Simulation summary

We ran GGA-PBEsol on Cl solute at the 52.2° asymmetric (3 -4 0)/(2 -11 10) boundary, Σ75, in FCC Cu (lowest-energy structure located, 2.09 solutes per nm²) (remark: not checked against measurements; the solute changed the boundary's structure) and found that its segregation energy from its most stable site in bulk Cu (negative if bound) (mean per solute atom) is -1.49 eV.

When the reaction Si-O + HF → Si-F + H-O of one molecule with one Si-O bond in P-doped silica glass (PSG, atomic P/Si = 1/8, Si32P4O74 supercell) (state: before adding the molecule, site: one bond picked for low ETS, r = 1.6 Å, attacked Si coordination: 4 O, leaving O coordination: 2 Si at 147° to the bond) is calculated with r²SCAN+rVV10 (remark: the glass is a bond-switching model), the Bader charge of the attacked Si is 3.27 e and the Bader charge of the leaving O is -1.63 e.

We ran vdW-DF2 on F2 adsorbed on bare Co(0001) (coverage 1.19 per nm², reacted: split into 2 × F (on Co), 1 F-F bond opened) and found that its shortest bond from adsorbate F to surface Co is 2.07 Å.

When (cyclopentadienyl)tris(dimethylamido)hafnium adsorbed on a full inhibitor layer of 2,2,6,6-tetramethyl-3,5-heptanedione (enol) (bound by Hthd + NH2* → C11H19O2* + NH3; 1.7 per nm²), less one molecule per cell, on amorphous Si3N4 with 4.3×10¹⁴ cm⁻² NH2 and 4.3×10¹⁴ cm⁻² NH (surface cell area 1.16 nm²) is calculated with transition-state theory on optB88-vdW//r²SCAN+rVV10 (remark: not checked against measurements; one patch of a glass that a learned potential made; the reference layer relaxed to a lower form; the slab has a lower form; with estimated vibrations), the Arrhenius activation energy of molecular desorption (250 °C) is 1.10 eV, the log10 of the rate constant of molecular desorption in s⁻¹ (150 °C) is 6.0, the log10 of the rate constant of molecular desorption in s⁻¹ (250 °C) is 8.5 and the log10 of the rate constant of molecular desorption in s⁻¹ (350 °C) is 10.2.

We ran HSE06 on r²SCAN+rVV10 geometries on monoclinic (P21/c) HfO2 where Gd and Ge occupy 12.5% and 6.25% of the cation sites and compensating vacancies occupy 3.12% of the O sites (stress-free, Hf26Gd4Ge2O62 SQS supercell, one configuration) (remark: not checked against measurements; a more distorted form of the stress-free monoclinic phase is lower; 4f levels left out) and found that its highest filled level relative to the polar Pca21 phase's (aligned at the anions) is -0.03 eV and its lowest empty level relative to the polar Pca21 phase's (aligned at the anions) is -0.06 eV.

When gaseous Mn(C14H23)2 (C14H23 has SMILES CC(C)c1cc(C(C)C)c(C(C)C)[cH-]1) (from the crystal with space group P-1, 1 formula unit per primitive cell) is calculated with rev-vdW-DF2, the dipole moment is 0.12 D and the mean Mn-C bond length is 2.118 Å.

We ran r²SCAN+rVV10//rev-vdW-DF2 on the reaction Si2H6* + Br* → SiH3SiH2* + HBr* on Si-terminated tetragonal MoSi2(112) (remark: the same calculation in rev-vdW-DF2 missed its lab check; a lower path, on which other bonds change too, may exist) and found that its activation barrier from the separately adsorbed reactants is 1.31 eV.

We ran r²SCAN on Ga2O3 [C2/m] (β-gallia-type structure, axes b < c < a, β = 104°, in tension along [010], other stresses relaxed) (remark: past the first instability in r2SCAN) and found that its transverse strain (perpendicular to the load and to [100], at 10% tensile strain) is 0.0 %, its transverse strain (perpendicular to the load and to [100], at 12.5% tensile strain) is 0.1 %, its transverse strain (perpendicular to the load and to [100], at 15% tensile strain) is 0.1 %, its transverse strain (perpendicular to the load and to [100], at 17.5% tensile strain) is 0.3 %, its transverse strain (perpendicular to the load and to [100], at 18.8% tensile strain) is 0.4 % and its transverse strain (perpendicular to the load and to [100], at 20% tensile strain) is 0.6 %.

When a self-supporting film (orientation (111), thickness 0.78 nm) of cubic RuAl [Pm-3m, cubic] (9 atomic layers, Al-terminated on both sides, ordered F adlayer of 6.5 atoms/nm² on the top surface) is calculated with r²SCAN (remark: this method missed its lab check on elements' work functions), the work function (mean of the top and bottom faces) is 5.07 eV.

We ran HSE06 on r²SCAN geometries on a Zn atom (bonded to 4 O; 3.11 Å from the defect) at an O vacancy (charge 0; the missing O was bonded to 3 Ga; nearest metals Ga at 1.6 Å, Ga at 1.7 Å, Ga at 2.4 Å, Ga at 2.8 Å and Zn at 3.1 Å) in amorphous GaZnO_x (Ga/Zn = 2/1) (remark: such values missed their lab check; a learned potential made the glass; includes a lasting rearrangement of the glass) and found that its quadrupole coupling C_Q of ⁶⁷Zn is -20.5 MHz.

When PH3 on the 0.25 ML hcp-O (2×2) precovered Ru(0001) surface (intact molecule, surface coverage 0.99 nm^-2) is calculated with r²SCAN+rVV10 (remark: at best metastable, as a reacted form is lower in r2SCAN+rVV10), the shortest bond from adsorbate P to surface Ru is 2.31 Å and the largest change in P-H bond length on adsorption is -0.007 Å.

We ran rev-vdW-DF2//r²SCAN+rVV10 on ZrCp(NMe2)3 adsorbed on dried amorphous SiO2, with strained, exposed Si and 1.4 free OH per nm² (coverage 0.69 per nm², reacted: split into ZrC9H17N2 (on O) and C2H6N (on Si), 1 Zr-N bond opened) (remark: the same calculation in r2SCAN+rVV10 missed its lab check; one small patch, and a learned potential made the glass; the surface is metastable, as it has a lower form; other products may be lower) and found that its reactive adsorption energy from the gas (negative if exothermic) is -3.50 eV.

When ZrO2:Si (Pca2₁, Si on 6.25% of cation sites) (Zr30Si2O64 SQS (one configuration), (111) film, in-plane strain +1% biaxial, single domain, long axis labelled 1, polarization axis labelled 3 with its sense taken from the fluorite parent) is calculated with r²SCAN+rVV10 (remark: not checked against measurements; the polar phase is strongly distorted), the elastic constant C11 is 304 GPa, the elastic constant C22 is 349 GPa, the elastic constant C33 is 371 GPa, the elastic constant C23 is 121 GPa, the elastic constant C13 is 98 GPa and the elastic constant C12 is 111 GPa.

When the reaction TiI4 → TiI3* + I* (opening one of the surface's Si-Si bonds) on Si(100)-2×1:H, with a single H on every dimer atom (at a gas pressure of 10 Pa, in a 1.18 nm² simulation cell) is calculated with transition-state theory on HSE06-D3(BJ)//r²SCAN+rVV10 (remark: r2SCAN+rVV10 missed its lab check on sticking probabilities; the product can fall back, so it assumes a further step that takes 1 s; with estimated vibrations), the log10 of the net rate per site in s⁻¹, ignoring competing reactions (150 °C) is -14.6, the log10 of the net rate per site in s⁻¹, ignoring competing reactions (250 °C) is -14.6, the log10 of the net rate per site in s⁻¹, ignoring competing reactions (350 °C) is -14.6 and the log10 of the net rate per site in s⁻¹, ignoring competing reactions (450 °C) is -14.5.

We ran RPBE on an isolated Mo adatom on a pseudomorphic Ru monolayer on Rh(111) (remark: the same calculation in r2SCAN+rVV10 missed its lab check on metal adatoms; the added element's arrangement is assumed) and found that its adsorption energy from the free atom (negative if bound) is -5.197 eV.

When an O atom (bonded to 2 In and 2 Ga; 2.71 Å from the defect) at an O vacancy (charge +2; the missing O was bonded to 1 In and 2 Ga; nearest metals In at 2.2 Å, Ga at 2.2 Å, Ga at 2.3 Å, In at 3.4 Å and Zn at 3.4 Å) in amorphous mixed oxide of indium, gallium and zinc in the atomic proportions 2:3:1 is calculated with LAK on r²SCAN geometries (remark: such values missed their lab check; a learned potential made the glass), the quadrupole coupling C_Q of ¹⁷O is 3.81 MHz.